Calculated properties

formula; system; functional; remark; result
bare Mo(110) surface; "reaction Hf(NMe2)4 → Hf(NMe2)3* + NMe2* (Hf(NMe2)4 = tetrakis(dimethylamido)hafnium) at a full inhibitor layer of ethanol (bound by EtOH → C2H5O* + ½ H2; 5.9 per nm²), cell footprint 1.54 nm²"; optB88-vdW//r2SCAN+rVV10; "not checked against measurements; a product has no bond to the surface, and might desorb"; adsorbed-product state energy with respect to the isolated reactants 1.54 eV
CH3N_ad → CH2N_ad + H_ad on TiSi2(021) (C49 phase, Si termination, axes b > c > a); -; RPBE//rev-vdW-DF2; not checked against measurements; ΔE_r (each adsorbed species calculated separately) 0.41 eV
conversion of adsorbed CH3N(C)CH3 and adsorbed oxygen into adsorbed CH3N(C)CH2 and adsorbed OH on Ru(0001); -; optB88-vdW//rev-vdW-DF2; not checked against measurements; ΔE_r (each adsorbed species calculated separately) 0.77 eV
the reaction Ru(C2H5)Cl(CO)3* + H* → RuCl(CO)3* + C2H6* on Al-terminated RuAl(100); -; RPBE//rev-vdW-DF2; this method puts whole depositions too far uphill; ΔE_r (each adsorbed species calculated separately) -0.90 eV
the reaction PFO* → PO* + F* on Rh(111); -; RPBE//rev-vdW-DF2; not checked against measurements; ΔE_r (each adsorbed species calculated separately) 0.37 eV
bare Cu(111) surface; "reaction Ta(NMe2)5 → C10H29N5Ta* + H* (by C-H scission; Ta(NMe2)5 = pentakis(dimethylamido)tantalum), cell footprint 0.88 nm²"; optB88-vdW//r2SCAN+rVV10; not checked against measurements; adsorbed-product state energy with respect to the isolated reactants -0.72 eV
hydroxylated m-ZrO2(-111) with 4.5 bridging OH/nm²; reaction O-H* + RuCpEt(CO)2 → O-Ru(C5H5)(CO)2* + C2H6 (RuCpEt(CO)2 = dicarbonyl(cyclopentadienyl)(ethyl)ruthenium), cell footprint 1.33 nm²; optB88-vdW//r2SCAN+rVV10; not checked against measurements; "adsorbed-product state energy with respect to the isolated reactants -1.23 eV; E(separated products) − E(separated reactants) -0.87 eV; desorption energy E_des of the gas-phase product 0.36 eV"
process Ti(NH2)Cl(a) → Ti(HCl)(NH)(a) at the N/Ti-terminated TiN(100) surface; -; r2SCAN+rVV10//rev-vdW-DF2; this method puts whole depositions too far uphill; ΔE_r (each adsorbed species calculated separately) 3.34 eV
reaction CH3CH2CH2CH3* → CH3CH2CH2CH2* + H* on Si-terminated ZrSi2(021) (axes c < a < b); -; r2SCAN+rVV10//rev-vdW-DF2; not checked against measurements; ΔE_r (each adsorbed species calculated separately) -0.95 eV
amorphous Si3N4 with 4.3×10¹⁴ cm⁻² NH2 and 4.3×10¹⁴ cm⁻² NH; "reaction Mo(CO)6 → Mo(CO)5* + CO at a full inhibitor layer of benzenethiol (bound by PhSH + NH2* → C6H5S* + NH3; 3.4 per nm²), less one molecule per cell,, cell footprint 1.16 nm²"; r2SCAN+rVV10; "not checked against measurements; its edge-sharing tetrahedra may be unusually reactive; one patch of a glass that a learned potential made; the slab has a lower form"; "adsorbed-product state energy with respect to the isolated reactants 0.12 eV; E(separated products) − E(separated reactants) 0.24 eV"
the reaction C2H2* → 2 CH* on Ir(211); -; rev-vdW-DF2; not checked against measurements; ΔE_r (each adsorbed species calculated separately) -0.18 eV
clean (001) facet of m-HfO2; "etch step (*F)3(*O)2(*OH)HfF → the surface without it + HfF4(g) (HfF4 leaving; once the site has reacted with 4 HF), simulation cell with a 1.06 nm² cross-section parallel to the surface"; HSE06-D3(BJ)//r2SCAN+rVV10; "not checked against measurements; the surface is metastable, as it has a lower form"; "ΔE_rxn including desorption of the products 3.60 eV; desorption energy of the product molecule 2.73 eV"